DFT-PBEsol gives Hf3Zn2In (space group P4/mmm) a density of states within about 0.2 eV of the Fermi level of 0.771 states/eV per atom, a shear modulus (Hill average) of 51.86 GPa, a Young's modulus (Hill average) of 135.2 GPa, an elastic constant C11 of 163.1 GPa, an elastic constant C12 of 90.14 GPa and an elastic constant C13 of 92.94 GPa.
HISS predicts that CdIr2Sn2 (space group P-3m1) (+3% biaxial strain in the (0001) plane, other dimensions held) has a density of states within about 0.2 eV of the Fermi level of 0.326 states/eV per atom, an energy relative to the unstrained cell of 33.95 meV/atom and a mean in-plane stress, positive in tension of 8.708 GPa.